Computed values

| formula | symmetry | case | method | remark | result |
|---|---|---|---|---|---|
| cubic gallium antimonide | F4̄3m | struck Sb lattice atom, bonded to 4 Ga, 144-atom cell at 0 K, kicked about 3° off [111], 68° from pointing at a bonded neighbour, on a line that passes 2.3 Å from the Ga atom 4.5 Å ahead, one trajectory after a recoil of 11.9 eV | r2SCAN molecular dynamics | - | PE at 78.29 fs, referenced to the perfect lattice 7.93 eV; PE at 115.92 fs, referenced to the perfect lattice 8.64 eV; PE at 175.92 fs, referenced to the perfect lattice 9.62 eV; PE at 258.42 fs, referenced to the perfect lattice 9.75 eV; PE at 385.92 fs, referenced to the perfect lattice 8.51 eV; PE at 573.42 fs, referenced to the perfect lattice 7.72 eV |
| antimony tritelluride | - | struck Te lattice atom, tetradymite structure, bonded to 6 Sb, 140-atom cell at 0 K, at r2SCAN+rVV10's lattice, kicked along [-0.35 1 -0.65 0.03], 36° from pointing at a bonded neighbour, on a line that passes 0.9 Å from the Te atom 4.2 Å ahead, one trajectory after a recoil of 10.9 eV | RPBE on r2SCAN geometries | not checked against measurements | trajectory maximum of E_pot − E_pot(perfect crystal) 7.35 eV |
| disilicon dinitride oxide | - | struck O lattice atom, sinoite structure, axes c < b < a, bonded to 2 Si, 200-atom cell at 0 K, kicked about 3° off [010], 74° from pointing at a bonded neighbour, on a line that passes 1.6 Å from the Si atom 0.4 Å ahead, one trajectory after a recoil of 18.8 eV | r²SCAN | not checked against measurements | trajectory maximum of E_pot − E_pot(perfect crystal) 14.60 eV |